Computed values

crystal	space group	case	functional	remark	result
NbCa3O4	Pm-3m, no. 221	Lu incorporated on the Ca sublattice, 1 out of 12	r²SCAN+SOC	doubtful: it includes the strain energy of another functional's geometry	substitutional energy -0.3 eV
TiTaCN	R3m	neutral Ta vacancy, 28-atom cell, from the pure elements	DFT (r2SCAN)	-	ΔEf 2.6 eV
Nb2LiNaO6	R3, no. 146	-	DFT (PBEsol)	-	mean atomic volume 12 Å^3/atom
GaB5As6	Pmm2, no. 25	neutral Ga-on-As antisite (site 3 of 4), 24-atom supercell, referenced to the pure elements	DFT (r2SCAN)	doubtful	ΔEf 2.1 eV
Ba2SbVO6	P4/mmm, no. 123	neutral H at an interstitial site, 30-atom supercell, referenced to the pure elements	DFT (PBE)	-	ΔEf 0.5 eV
LiInO	Cmmm, no. 65	with -0.8% equibiaxial strain parallel to (110) in the ordered crystal's frame	DFT-LDA	-	density of states within about 0.4 eV of the Fermi energy 0.152 states/eV per atom
Bi2In2Ni3	C2/m, no. 12	-	DFT (PBE)	-	density of states within about 0.2 eV of the Fermi energy 0.524 states/eV per atom
PbSnSi3Ge5	Cm, no. 8	-	DFT (PBE)	-	D_calc 5.069 g cm⁻³; average distance from each atom to its closest neighbor 2.483 Å; lattice parameter along the a axis 13.73 Å; lattice parameter b 4.135 Å; cell parameter along the c axis 10.21 Å; β angle of the conventional unit cell 119.0 degrees
MoNb3O6	R3, no. 146	-	DFT (PBE)	-	calculated band gap 0.0 eV
alpha-quartz BeF2 (0001)	P3121, no. 152	10.4-Å-thick slab	DFT (PBE)	-	E_vac − E_CBM 2.1 eV
TiSe2O6	P21/c, no. 14	Ta incorporated on the Ti sublattice, 1 out of 4	DFT (PBE)	-	lattice parameter along the a axis 4.944 Å; lattice parameter b 8.547 Å; cell parameter along the c axis 7.134 Å; mean distance between the dopant and its 6 nearest neighbours 1.988 Å; change in cell volume per atom 1.655 %
InGaPSb	P3m1	neutral Sb vacancy (site 1 of 3), 36-atom cell	DFT (PBE)	doubtful	total spin moment per cell 0.296 μB; maximum site-projected spin moment 0.017 μB